Simulation summary

At the rev-vdW-DF2 level, zinc-blende tin monocarbide shows a computed minimum direct energy gap of 0.642 eV.